[PBEsol] In3Ti4V in I4/mmm, #139: energy of formation = -0.15 eV per atom
[PET-MAD-S 1.6 (machine-learned potential)] Al2Hf5N3 in R-3m, #166: energy of formation = -1.32 eV per atom
[MACE-MPA-0 (machine-learned potential)] GeMg2Rh4Zr in P4/mmm, #123: energy of formation = -0.74 eV per atom
[HSE06+D3(BJ)] C12H12Cl4CuN2 in P-1, #2 (remark: doubtful: it includes the strain energy of another functional's geometry): energy of formation = -0.21 eV per atom
[r2SCAN] Cr4Zn2CO in P-3m1 (remark: not the ground state; doubtful): energy of formation = -0.12 eV per atom
[LDA] AgCu2Sn4 in C2/m, #12 (remark: doubtful: it includes the strain energy of another functional's geometry): energy of formation = 0.01 eV per atom
[HSE06] BaGa2GeO6 in R-3, R-3 order with 33% unlike pairs: energy of formation = -2.08 eV per atom
[HSE06] F6HgMgNa2 in R3, #146, R3-ordered, unlike-pair fraction 50%: energy of formation = -2.69 eV per atom
[r2SCAN] Sr2TiPt4Ga3 in P-4m2: energy of formation = -0.92 eV per atom
[PBEsol] FeLa2MgO6 in C2/m, #12: energy of formation = -2.81 eV per atom
[r2SCAN+rVV10] tantalum(II) oxide in P4/nmm, #129 (remark: doubtful: it includes the strain energy of another functional's geometry): energy of formation = -1.90 eV per atom
[PBEsol] Ba4Bi2S in I4/mmm, #139: energy of formation = -1.21 eV per atom